First-principles data

DD-r2SCAN gives N replacing C in 4H-silicon carbide (space group #186) (charge-state-specific ground-state geometry) (remark: not checked against measurements) a lowest principal value of the defect elastic dipole, q = +1, Fermi energy at the valence-band maximum (expansion positive) of -7.4 eV, a middle eigenvalue of the elastic dipole tensor, charge state +1, E_F at the valence band maximum (positive for lattice expansion) of -2.6 eV and a maximum eigenvalue of the elastic dipole tensor P_ij for q = +1 and E_F = E_VBM (positive = expansive) of -2.6 eV.

RPBE gives interstitial C in theta-TaN (space group P-6m2) (in the lowest form on its migration path) (remark: a rival form or path lies close; a doubtful electronic state; not checked against measurements) a lowest eigenvalue of the elastic dipole tensor (positive for lattice expansion) of 22.2 eV, a second-largest principal component of the elastic dipole tensor (positive if the defect expands the lattice) of 22.2 eV and a largest principal value of the elastic dipole tensor (positive for lattice expansion) of 36.3 eV.

DD-r2SCAN gives the vacancy-N pair (V(O)–N(O)) in monoclinic zirconium dioxide (charge-state-specific ground-state geometry) (remark: not checked against measurements) a lowest principal value of the defect elastic dipole, q = +1, Fermi energy at the valence-band maximum (expansion positive) of -3.0 eV, a middle eigenvalue of the elastic dipole tensor, charge state +1, E_F at the valence band maximum (positive for lattice expansion) of 2.6 eV and a maximum eigenvalue of the elastic dipole tensor P_ij for q = +1 and E_F = E_VBM (positive = expansive) of 3.2 eV.

DFT (PBEsol) predicts that substitutional P in Ru (ruthenium) (remark: this method missed its lab check) has a lowest eigenvalue of the elastic dipole tensor (positive for lattice expansion) of -3.2 eV, a second-largest principal component of the elastic dipole tensor (positive if the defect expands the lattice) of -3.2 eV and a largest principal value of the elastic dipole tensor (positive for lattice expansion) of -2.9 eV.

DD-r2SCAN predicts that a Zn-vacancy complex (V(Si)–Zn(Si)) in Si (silicon) (charge-state-specific ground-state geometry) (remark: the spin is unsure) has a lowest principal value of the defect elastic dipole, q = -2, Fermi energy at the valence-band maximum (expansion positive) of -11.1 eV, a middle eigenvalue of the elastic dipole tensor, charge state -2, E_F at the valence band maximum (positive for lattice expansion) of -3.9 eV and a maximum eigenvalue of the elastic dipole tensor P_ij for q = -2 and E_F = E_VBM (positive = expansive) of -3.9 eV.

DD-r2SCAN predicts that the O-Ti pair (O(i)–Ti(In)) in bixbyite indium(III) oxide (space group #206) (charge-state-specific ground-state geometry) (remark: the supercell may bias an open shell's anisotropy; not checked against measurements) has a lowest principal value of the defect elastic dipole, q = +2, Fermi energy at the valence-band maximum (expansion positive) of 1.1 eV, a middle eigenvalue of the elastic dipole tensor, charge state +2, E_F at the valence band maximum (positive for lattice expansion) of 2.7 eV and a maximum eigenvalue of the elastic dipole tensor P_ij for q = +2 and E_F = E_VBM (positive = expansive) of 7.2 eV.

hybrid DFT (HSE06) predicts that the Si-Ge pair (Si(Al)–Ge(Al)) in AlN (aluminum nitride) (charge-state-specific ground-state geometry) (remark: not checked against measurements) has a minimum principal component of the elastic dipole tensor for q = 0 (positive = expansive) of 0.6 eV, a second-largest principal component of the elastic dipole tensor for charge state 0 (positive if the defect expands the lattice) of 1.3 eV and a highest principal component of the elastic dipole tensor, P_max (charge state 0, positive for expansion of the host) of 15.8 eV.

hybrid DFT (HSE06) gives the O-W pair (O(i)–W(In)) in InGaZnO4 (IGZO) (space group #10) (cation-ordered cell, minimum-energy defect configuration for every charge state) (remark: not checked against measurements) a lowest principal value of the defect elastic dipole, q = +1, Fermi energy at the valence-band maximum (expansion positive) of -0.3 eV, a middle eigenvalue of the elastic dipole tensor, charge state +1, E_F at the valence band maximum (positive for lattice expansion) of 9.0 eV and a maximum eigenvalue of the elastic dipole tensor P_ij for q = +1 and E_F = E_VBM (positive = expansive) of 17.8 eV.

DFT (PBEsol) predicts that Cu in an interstitial position in ordered Hf0.5Zr0.5O2 (space group #7) (ordered phase of the alloy, lowest-energy point on the hopping path) (remark: a rival form or path lies close; the supercell may bias an open shell's anisotropy; not checked against measurements) has a lowest principal value of the defect elastic dipole, q = +2, Fermi energy at the valence-band maximum (expansion positive) of 9.0 eV, a middle eigenvalue of the elastic dipole tensor, charge state +2, E_F at the valence band maximum (positive for lattice expansion) of 10.1 eV and a maximum eigenvalue of the elastic dipole tensor P_ij for q = +2 and E_F = E_VBM (positive = expansive) of 20.6 eV.

DFT (r2SCAN) gives the H-vacancy pair (H(i)–V(Be)) in wurtzite beryllium oxide (charge-state-specific ground-state geometry) (remark: not checked against measurements) a lowest principal value of the defect elastic dipole, q = -1, Fermi energy at the valence-band maximum (expansion positive) of 0.2 eV, a middle eigenvalue of the elastic dipole tensor, charge state -1, E_F at the valence band maximum (positive for lattice expansion) of 4.5 eV and a maximum eigenvalue of the elastic dipole tensor P_ij for q = -1 and E_F = E_VBM (positive = expansive) of 6.9 eV.

DFT (r2SCAN) gives the vacancy-Sn pair (V(Hf)–Sn(Hf)) in baddeleyite-type hafnia (in the lowest-energy configuration along its migration path) (remark: a rival form or path lies close; not checked against measurements) a lowest principal value of the defect elastic dipole, q = -4, Fermi energy at the valence-band maximum (expansion positive) of 5.8 eV, a middle eigenvalue of the elastic dipole tensor, charge state -4, E_F at the valence band maximum (positive for lattice expansion) of 9.2 eV and a maximum eigenvalue of the elastic dipole tensor P_ij for q = -4 and E_F = E_VBM (positive = expansive) of 23.9 eV.

DFT (r2SCAN) predicts that W on Co's site next to a vacancy of Co in fluorite-type CoSi2 (space group Fm-3m) (in the lowest form on its migration path) (remark: not checked against measurements) has a lowest eigenvalue of the elastic dipole tensor (positive for lattice expansion) of 5.2 eV, a second-largest principal component of the elastic dipole tensor (positive if the defect expands the lattice) of 9.5 eV and a largest principal value of the elastic dipole tensor (positive for lattice expansion) of 10.0 eV.

DD-r2SCAN gives C in an interstitial position in zinc blende Si0.5Ge0.5 (space group #216) (ordered alloy, lowest-energy configuration for each charge state) (remark: not checked against measurements) a lowest principal value of the defect elastic dipole, q = +1, Fermi energy at the valence-band maximum (expansion positive) of -4.1 eV, a middle eigenvalue of the elastic dipole tensor, charge state +1, E_F at the valence band maximum (positive for lattice expansion) of 7.1 eV and a maximum eigenvalue of the elastic dipole tensor P_ij for q = +1 and E_F = E_VBM (positive = expansive) of 15.0 eV.

DFT (r2SCAN) predicts that interstitial P in zinc-blende GaP (space group F-43m) (in its lowest form at each charge) (remark: not checked against measurements) has a minimum principal component of the elastic dipole tensor for q = 0 (positive = expansive) of 5.4 eV, a second-largest principal component of the elastic dipole tensor for charge state 0 (positive if the defect expands the lattice) of 9.5 eV and a highest principal component of the elastic dipole tensor, P_max (charge state 0, positive for expansion of the host) of 21.8 eV.

DD-r2SCAN predicts that the N-C pair (N(O)–C(Al)) in alpha-aluminum oxide (charge-state-specific ground-state geometry) (remark: not checked against measurements) has a minimum principal component of the elastic dipole tensor for q = 0 (positive = expansive) of -4.8 eV, a second-largest principal component of the elastic dipole tensor for charge state 0 (positive if the defect expands the lattice) of -2.2 eV and a highest principal component of the elastic dipole tensor, P_max (charge state 0, positive for expansion of the host) of 10.3 eV.

DD-r2SCAN gives H in an interstitial position in ZnTe (zinc telluride) (charge-state-specific ground-state geometry) (remark: not checked against measurements) a lowest principal value of the defect elastic dipole, q = -1, Fermi energy at the valence-band maximum (expansion positive) of 0.6 eV, a middle eigenvalue of the elastic dipole tensor, charge state -1, E_F at the valence band maximum (positive for lattice expansion) of 1.9 eV and a maximum eigenvalue of the elastic dipole tensor P_ij for q = -1 and E_F = E_VBM (positive = expansive) of 2.2 eV.